* monoclinic hafnium oxide, O vacancy next to Ti incorporated on the Hf sublattice, charge +1, spin 1/2, on the O site with 3 Hf at a mean 2.08 Å, about C1 symmetry, nucleus: Hf with 7 O at 2.04 to 2.24 Å, 3.43 Å from the atom with the most spin: HSE06 (remark: hardly checked against measurements for such a metal; the isotropic part lacks core polarization) Hf-177 isotropic HFCC 5.81 MHz, b(¹⁷⁷Hf) in A∥ = a + 2b 0.24 MHz
* HfZrO4 (HZO) (Pc), Fe incorporated on the Hf sublattice, polar orthorhombic phase, Hf and Zr in alternate (001) planes, charge +2, spin 2, about C1 symmetry, nucleus: Hf with 7 O at 2.10 to 2.23 Å, 3.7 Å from the atom with the most spin: r2SCAN on HSE06 geometries (remark: hardly checked against measurements for such a metal; a lower, rearranged state exists; the ground state is unsure; the isotropic part lacks core polarization) Hf-177 isotropic HFCC -3.23 MHz, b(¹⁷⁷Hf) in A∥ = a + 2b -0.07 MHz
* zircon-type hafnium silicate, Hf vacancy, charge +1, spin 1/2, about C1 symmetry, nucleus: Hf with 8 O at 2.11 to 2.29 Å, 4.22 Å from the atom with the most spin: DD-PBE0 on HSE06 geometries (remark: the state is in doubt; the isotropic part lacks core polarization) Hf-177 isotropic HFCC -1.26 MHz, b(¹⁷⁷Hf) in A∥ = a + 2b 0.13 MHz